## amorphous InGaZnO4, O atom (bonded to 2 Ga and 2 Zn; to 1 Ga and 2 Zn without the defect; 2.97 Å from the defect) at interstitial H (charge -1; as H on metal; nearest metals Zn at 1.7 Å, Zn at 1.8 Å, Ga at 3.0 Å, Ga at 3.0 Å and Zn at 3.2 Å)
LAK on r2SCAN geometries results
remark: such values missed their lab check; a learned potential made the glass; usually not the lowest form at this charge
quadrupole coupling C_Q of ¹⁷O: -3.28 MHz